- rutile GeO2 (P42/mnm) with Nb on 2.08% of the Ge sites (7.5×10²⁰ cm⁻³), periodic array of neutral dopants, at the undoped r2SCAN lattice, no spin-orbit coupling: TASK on r2SCAN geometries (remark: not checked against measurements) ε̄_d(maj) − EV of the Nb d level in the conduction band, majority spin 4.40 eV, bottom edge of the Nb d level (majority spin) in the CB relative to the VBM 4.26 eV, top of the spin-majority Nb d-derived band in the CB, measured from the VBM 4.54 eV, occupation of the majority-spin Nb d level in the conduction band 0.0 %, Nb weight of the majority-spin Nb d level in the conduction band 76 %
- Nb-substituted α-Ga2O3 (R-3c) ([Nb] = 2.6×10²¹ cm⁻³, 6.25% of Ga sites), neutral dopants on a regular lattice, r2SCAN cell of the dopant-free crystal, SOC off: LAK on r2SCAN geometries (remark: not checked against measurements) ε̄_d(maj) − EV of the Nb d level in the conduction band, majority spin 5.12 eV, bottom edge of the Nb d level (majority spin) in the CB relative to the VBM 5.01 eV, top of the spin-majority Nb d-derived band in the CB, measured from the VBM 5.22 eV, occupation of the majority-spin Nb d level in the conduction band 0.0 %, Nb weight of the majority-spin Nb d level in the conduction band 79 %